Task: estimate the r²SCAN result for Mn4ZnGa3 (C2).
Answer: bulk modulus 70 GPa